First-principles data

When Hf3WSi2C6 (P3m1) is calculated with r2SCAN+rVV10, the density of states within about 0.4 eV of the Fermi energy is 0.308 states/eV per atom.